DFT results

## amorphous-phase MgAl₂O₄, one H2 molecule, at one cell's bottleneck, in a ring of 2 Al, 2 Mg and 4 O atoms, centred 1.18 Å from the nearest atom of the undisturbed glass, closest contact H to Mg 1.86 Å
rev-vdW-DF2 on r2SCAN+rVV10 geometries results
remark: not checked against measurements; a learned potential made the glass; bonds of the glass change
barrier to permeation (highest point of the easiest path through the glass, relative to the free gas): 1.54 eV
barrier to diffusion (highest point of the easiest path through the glass, relative to the lowest site): 1.35 eV

## amorphous-phase GeSe₂, one N2 molecule, at one cell's bottleneck, centred 2.4 Å from the nearest atom of the undisturbed glass, closest contact N to Se 2.90 Å
PBE0-D3(BJ) on r2SCAN+rVV10 geometries results
remark: not checked against measurements; a learned potential made the glass; the top is approximate, as no saddle converged
barrier to permeation (highest point of the easiest path through the glass, relative to the free gas): 0.86 eV